Crystal & Space group & Method & Result \\
\hline
Ba7Ag4Au & Cm & r2SCAN meta-GGA & principal component of the electric field gradient at the gold site -5.17 ×10²¹ V/m²; η of the EFG at Au 0.59; absolute value of eQV_zz/h at the gold nucleus 68.4 MHz; highest ν_NQR(Au) 36.1 MHz \\
MnPt6Au & P4/mmm & r²SCAN + spin-orbit coupling & local orbital moment on Mn for spin quantisation along the c axis 0.033 μB; m_orb(Mn) for M ∥ a 0.033 μB \\